DFT results

linear response in r2SCAN gives Li2PdCuH6 [Fm-3m, no. 225] (spin-orbit: if heavy) a r2SCAN electron-phonon coupling constant λ including any spin-orbit correction of 0.85.